Simulation summary

We ran DD-PBE0 on HSE06 geometries on Co on the Hf site (Co_Hf) in HZO [Pc, no. 7] (polar orthorhombic phase, Hf and Zr in alternate (001) planes, charge 0, spin 5/2, about C1 symmetry, nucleus: Hf with 7 O at 2.01 to 2.35 Å, 3.97 Å from the atom with the most spin) (remark: a lower, rearranged state exists) and found that its net unpaired spin inside the atomic Voronoi polyhedron is -0.008 electrons.
We ran r²SCAN on Ru substitution for Al at the coincidence-lattice interface between Al3Sc(111) and O-terminated α-quartz SiO2(0001) (substituting on the most compressed Al site, one solute atom per 0.87 nm², matched at 3:4 surface cells, rotated by 30°, SiO2 strained by 1.7% and 1.7%) (remark: not checked against measurements; an idealized interface, with no sites tried inside the SiO2; the partner has distorted; a lower structure may exist; the solute relaxes over 1 Å off that site) and found that its impurity segregation energy with respect to a substitutional lattice site in bulk Al3Sc (negative if bound) is 0.64 eV.
When a bilayer of GaSe-type GaInS2 (S-Ga-In-S from the bottom) with its upper layer shifted 5/12 of the cell's long diagonal from AbbA AccA stacking (sites lettered from the bottom, anions in capitals, AbbA BaaB is at 1/3) is calculated with r2SCAN+rVV10 (remark: not checked against measurements), the energy referenced to the AbbA BaaB stacking configuration is 8.69 meV per unit cell, the vertical separation between the closest atomic planes of neighboring layers is 3.180 Å and the potential step ΔV (upper minus lower vacuum) is -784.4 mV.
We ran DD-RSH-CAM on an Au interstitial defect (Au_i) in orthorhombic antimony sulfide and found that its minimum Au–S interatomic distance in charge state +3 is 2.31 Å, its minimum Au–S interatomic distance in charge state +1 is 2.29 Å and its minimum Au–S interatomic distance in charge state -1 is 2.56 Å.